Q: What does transition-state theory on optB88-vdW//r²SCAN+rVV10 give for the reaction MoCl5 → MoCl4* + Cl* at a full inhibitor layer of butanethiol (bound by BuSH → C4H9S* + ½ H2; 5.9 per nm²), less one molecule per cell, on clean Cu(100) (1.01 nm² supercell, gas pressure 10 Pa) (remark: not checked against measurements; an inhibitor lifts off the surface, over an unknown barrier; from a constrained structure, not a true saddle; includes a rearrangement of the surface; the adsorbed precursor is ionized, so this holds only at about one per cell; the inhibitors move aside, over an unknown barrier; the product can fall back, so it assumes a further step that takes 1 s; the reference layer relaxed to a lower form; the top may be a constrained point on the way into the layer; with estimated vibrations)?
A: The lg(r_net / s⁻¹) per site, competing pathways excluded, T = 250 °C is -4.4, the lg(r_net / s⁻¹) per site, competing pathways excluded, T = 400 °C is -1.1 and the lg(r_net / s⁻¹) per site, competing pathways excluded, T = 550 °C is -1.0.

Q: What does transition-state theory on r²SCAN+rVV10 give for the reaction [C6H5N]H* + Si(NCO)4 → [C6H5N]Si(NCO)3* + HNCO at a full inhibitor layer of aniline (bound by aniline → C6H6N* + ½ H2; 2.6 per nm²) on clean Mo(110) (1.54 nm² supercell, gas pressure 10 Pa) (remark: not checked against measurements; a higher saddle may lie on the way; no saddle was found; the products lie above the transition state; with estimated vibrations)?
A: The lg(r_net / s⁻¹) per site, competing pathways excluded, T = 150 °C is -9.0, the lg(r_net / s⁻¹) per site, competing pathways excluded, T = 250 °C is -8.5 and the lg(r_net / s⁻¹) per site, competing pathways excluded, T = 350 °C is -8.1.